First-principles data

compound, symmetry, theory, "−Δ(Eg,dir − Eg) at ΔV/V = +1% (HSE06) [meV]"
cubic CaTiO3, -, derived from HSE06 under pressure (with r2SCAN's cells and pressures), -3.7
CaGe(BO3)2, R-3, derived from HSE06 under pressure (with r2SCAN's cells and pressures), 31.6